[r2SCAN] Ga2Al3O8 in C2/m, -1.5% uniaxial strain along [100]: volume = 9.7 Å³ per atom
[r2SCAN] Hf2Nb3Te4 in Cm: shortest distance from Nb to its first shell of neighbours = 2.845 Å, longest distance from Nb to its first shell of neighbours = 3.068 Å
[HSE06] Si3Bi4 in P-43m, at 2 GPa: calculated smallest direct gap = 0.446 eV
[HSE06] Y2Sc3GaN6 in Pm: calculated smallest direct gap = 1.316 eV
[PET-OMat-S (machine-learned potential)] Mo3Zn in Pm-3n: longitudinal speed of sound in a polycrystal = 5.164 km/s, transverse speed of sound in a polycrystal = 2.015 km/s, elastic Debye temperature = 274.7 K
[PET-OMat-S (machine-learned potential)] NbPSe in P4/nmm: bulk modulus = 56 GPa
[PBEsol] ScInO3 in P2/m: energy of formation = -2.30 eV per atom
[r2SCAN] CuGa2PSe2 in I-4m2, on the lattice of CuGa2AsSe2: mean distance to the nearest neighbour = 2.413 Å, mean distance from the P site to its 4 nearest neighbours = 2.397 Å
[r2SCAN] ordered Co2Si0.5Ge0.5 in Pmn21: density = 8.540 g/cm³, mean distance to the nearest neighbour = 2.323 Å, lattice constant a = 3.754 Å, lattice constant b = 4.937 Å, lattice constant c = 7.060 Å, mean distance from the Co site to its 13 nearest neighbours = 2.539 Å
[r2SCAN+rVV10] TiAgAl3 in P3m1: reflectance at 589 nm = 42.19 %, refractive index at 589 nm = 2.729, extinction coefficient at 589 nm = 2.231, refractive index at 193 nm = 0.877, extinction coefficient at 193 nm = 2.314
[r2SCAN] BaAg4Se3 in Cmcm: hole mass (harmonic mean over directions) = 0.231 m_e
[B3LYP] SrAg4Sn in F-43m: volume = 23.3 Å³ per atom
[PBEsol] Cs6TaNbSe8 in P-43m: volume = 39.5 Å³ per atom
[r2SCAN] HfMn2Ni9 in P4/mmm, +1.5% uniaxial strain along [100]: density of states within about 0.4 eV of the Fermi level = 0.596 states/eV per atom, spin polarisation near the Fermi level = -27.02 %, largest spin moment on one atom = 3.706 μB, energy relative to the unstrained cell = 1.287 meV/atom, uniaxial stress, positive in tension = 2.373 GPa
[r2SCAN] ZrNbO4 in R-3m: energy of formation = -3.14 eV per atom
[MACE-MPA-0 (machine-learned potential)] Ba3La6CoIr2 in P-31m (remark: without LO-TO splitting): top optical phonon = 131 cm⁻¹
[HSE06] Pd6CuAuIn2 in P-1, -1.6% biaxial strain in the (001) plane: volume = 15.6 Å³ per atom
[GLLB-SC] Mg2HgZnS4 in Cm, -1.5% biaxial strain in the (010) plane: calculated smallest direct gap = 2.756 eV
[HSE06] ZnAl2S2TeSe in P1: energy of formation = -0.94 eV per atom
[PET-OMat-S (machine-learned potential)] Ag2ZnSnS4 in P2: transverse speed of sound in a polycrystal = 1.683 km/s, elastic Debye temperature = 196.2 K
[mBEEF] YCoGa5 in P4/mmm: volume = 16.8 Å³ per atom
[r2SCAN] MoCr5AlGa in Pmm2: lattice constant a = 4.614 Å, lattice constant b = 4.618 Å, lattice constant c = 4.656 Å, density = 7.577 g/cm³, mean distance to the nearest neighbour = 2.348 Å, shortest distance from Al to its first shell of neighbours = 2.554 Å
[MACE-MPA-0 (machine-learned potential)] IrNi2Si6 in I4/mmm: lowest optical phonon at the zone centre (negative if imaginary) = 86.07 cm⁻¹
[HSE06] Mg2CdZnTe4 in I-42m, +1% biaxial strain in the (001) plane: lattice constant a = 6.476 Å, lattice constant c = 25.25 Å, density = 4.623 g/cm³, mean distance to the nearest neighbour = 2.733 Å, shortest distance from Te to its first shell of neighbours = 2.683 Å, longest distance from Te to its first shell of neighbours = 2.838 Å